Computed values

rev-vdW-DF2 on r2SCAN+rVV10 geometries run on amorphous SiO2 of ordinary density, built by bond switching, one Cl2 molecule, at one cell's bottleneck, in a ring of 8 Si and 8 O atoms, centred 2.34 Å from the nearest atom of the undisturbed glass, closest contact Cl to O 2.75 Å (remark: not checked against measurements; the glass is a bond-switching model) finished: barrier to permeation (highest point of the easiest path through the glass, relative to the free gas) = 0.69 eV, barrier to diffusion (highest point of the easiest path through the glass, relative to the lowest site) = 1.11 eV
rev-vdW-DF2 on r2SCAN+rVV10 geometries run on amorphous-phase TiSi2O6, one Ne atom, at one cell's bottleneck, in a ring of 3 Ti, 3 Si and 6 O atoms, centred 2.17 Å from the nearest atom of the undisturbed glass, closest contact Ne to O 2.45 Å (remark: not checked against measurements; a learned potential made the glass) finished: barrier to permeation (highest point of the easiest path through the glass, relative to the free gas) = 0.63 eV, barrier to diffusion (highest point of the easiest path through the glass, relative to the lowest site) = 0.74 eV
r2SCAN on r2SCAN+rVV10 geometries run on amorphous-phase Y2O3, one He atom, at one cell's bottleneck, in a ring of 3 Y and 3 O atoms, centred 1.93 Å from the nearest atom of the undisturbed glass, closest contact He to O 2.12 Å (remark: not checked against measurements; a learned potential made the glass) finished: barrier to permeation (highest point of the easiest path through the glass, relative to the free gas) = 1.46 eV, barrier to diffusion (highest point of the easiest path through the glass, relative to the lowest site) = 1.13 eV
r2SCAN on r2SCAN+rVV10 geometries run on amorphous GeS2, one NH3 molecule, at one cell's bottleneck, centred 2.59 Å from the nearest atom of the undisturbed glass, closest contact H to S 2.41 Å (remark: not checked against measurements; a learned potential made the glass; one of the path's saddles is unconfirmed, so the barrier may be too low; a lower path may be missing) finished: barrier to permeation (highest point of the easiest path through the glass, relative to the free gas) = 0.29 eV, barrier to diffusion (highest point of the easiest path through the glass, relative to the lowest site) = 1.00 eV
PBE0-D3(BJ) on r2SCAN+rVV10 geometries run on amorphous-phase SnO2, one H2O molecule (remark: not checked against measurements; a learned potential made the glass; for the intact gas, which may also react with the glass; may be too low, as a cell with no path isn't counted; in some cells the barrier is only a lower bound for its path) finished: barrier to permeation (highest point of the easiest path through the glass, relative to the free gas, median from one cell) = 2.73 eV, barrier to diffusion (highest point of the easiest path through the glass, relative to the lowest site, median from one cell) = 3.33 eV
rev-vdW-DF2 on r2SCAN+rVV10 geometries run on amorphous-phase Si2N2O, one N2 molecule, at one cell's bottleneck, in a ring of 7 Si, 5 N and 2 O atoms, centred 1.54 Å from the nearest atom of the undisturbed glass, closest contact N to O 2.27 Å (remark: not checked against measurements; a learned potential made the glass; for the intact gas, which may also react with the glass) finished: barrier to permeation (highest point of the easiest path through the glass, relative to the free gas) = 4.25 eV, barrier to diffusion (highest point of the easiest path through the glass, relative to the lowest site) = 3.55 eV
r2SCAN+rVV10 run on amorphous-phase LaAlO3, one Kr atom, at one cell's bottleneck, in a ring of 2 Al, 2 La and 4 O atoms, centred 2.11 Å from the nearest atom of the undisturbed glass, closest contact Kr to O 2.54 Å (remark: not checked against measurements; a learned potential made the glass; bonds of the glass change; a lower path may be missing) finished: barrier to permeation (highest point of the easiest path through the glass, relative to the free gas) = 4.57 eV, zero-point correction to the barrier to permeation = 0.03 eV
rev-vdW-DF2 on r2SCAN+rVV10 geometries run on amorphous-phase GeSe2, one CO2 molecule, at one cell's bottleneck, centred 2.28 Å from the nearest atom of the undisturbed glass, closest contact O to Se 3.00 Å (remark: not checked against measurements; a learned potential made the glass) finished: barrier to permeation (highest point of the easiest path through the glass, relative to the free gas) = 0.43 eV, barrier to diffusion (highest point of the easiest path through the glass, relative to the lowest site) = 0.81 eV
PBE0-D3(BJ) on r2SCAN+rVV10 geometries run on amorphous-phase CaMgSi2O6, one H2 molecule, at one cell's bottleneck, in a ring of 1 Mg, 4 Si and 5 O atoms, centred 1.88 Å from the nearest atom of the undisturbed glass, closest contact H to Mg 1.98 Å (remark: not checked against measurements; a learned potential made the glass; bonds of the glass change; a lower path may be missing) finished: barrier to permeation (highest point of the easiest path through the glass, relative to the free gas) = 0.90 eV, barrier to diffusion (highest point of the easiest path through the glass, relative to the lowest site) = 0.95 eV
r2SCAN+rVV10 run on amorphous-phase La2Si2O7, one Ar atom, at one cell's bottleneck, in a ring of 2 La, 2 Si and 4 O atoms, centred 1.89 Å from the nearest atom of the undisturbed glass, closest contact Ar to O 2.49 Å (remark: not checked against measurements; a learned potential made the glass; bonds of the glass change) finished: barrier to permeation (highest point of the easiest path through the glass, relative to the free gas) = 2.82 eV, barrier to diffusion (highest point of the easiest path through the glass, relative to the lowest site) = 2.45 eV, zero-point correction to the barrier to permeation = 0.04 eV
r2SCAN on r2SCAN+rVV10 geometries run on amorphous hydrogenated silicon carbonitride (a-SiCN:H) containing 21 at.% hydrogen (Si46N32C26H28 model), one CH4 molecule, at one cell's bottleneck, in a ring of 10 Si, 6 C and 4 N atoms, centred 1.82 Å from the nearest atom of the undisturbed glass, closest contact H to H 1.73 Å (remark: not checked against measurements; the glass is a bond-switching model; for the intact gas, which may also react with the glass) finished: barrier to permeation (highest point of the easiest path through the glass, relative to the free gas) = 1.28 eV
PBE0-D3(BJ) on r2SCAN+rVV10 geometries run on amorphous-phase Na2Si2O5, one Ar atom, at one cell's bottleneck, in a ring of 4 Na, 3 Si and 7 O atoms, centred 0.98 Å from the nearest atom of the undisturbed glass, closest contact Ar to O 2.71 Å (remark: not checked against measurements; a learned potential made the glass; bonds of the glass change) finished: barrier to permeation (highest point of the easiest path through the glass, relative to the free gas) = 1.67 eV, barrier to diffusion (highest point of the easiest path through the glass, relative to the lowest site) = 1.58 eV